Simulation summary

We ran r2SCAN+rVV10 on PaCs₂I₈ in C2/m and found that its minimum Pa–I interatomic distance is 2.94 Å, its distance between nearest iodine atoms is 3.26 Å and its minimum Cs–I interatomic distance is 3.65 Å.